With r2SCAN-L, we obtain for CoPt2Cu3 [Pmmm, #47] (remark: doubtful: it includes the strain energy of another functional's geometry) an E_f of -0.1 eV/atom. Calculations on PbZn5Se2Te4 [P3m1, #156] with AM05 (remark: doubtful: it includes the strain energy of another functional's geometry) yield an E_f of -0.4 eV/atom. With PBEsol, we obtain for V2Nb2CN [P3m1] an E_f of -0.7 eV/atom. With HSE06, we obtain for LaFeSi2 [Cmcm, #63] (remark: doubtful: it includes the strain energy of another functional's geometry) an E_f of -0.4 eV/atom. With PBEsol, we obtain for Zn2Sr [Fd-3m] an E_f of -0.2 eV/atom. Calculations on Ag4AlSnSb2 [P-4m2, #115] with rMS-RPBEl yield an E_f of 0.1 eV/atom. Calculations on GaBiS4 [Cmmm, #65] with r2SCAN yield an E_f of -0.1 eV/atom. Calculations on Lu4Sc2IrO12 [P1, #1] with HSE06 (remark: doubtful: it includes the strain energy of another functional's geometry) yield an E_f of -3.0 eV/atom. With PBEsol, we obtain for PbVS3 [Cmc21, #36] (spins ferromagnetic) an E_f of -0.6 eV/atom. With PBEsol, we obtain for Mn7LiCu4 [Pmm2, #25] (remark: doubtful) an E_f of 0.2 eV/atom. With LDA, we obtain for PbZn2S3 [P3m1] (remark: doubtful: it includes the strain energy of another functional's geometry) an E_f of -0.6 eV/atom. Calculations on FePSe4 [C2/m] with r2SCAN+rVV10 yield an E_f of -0.2 eV/atom.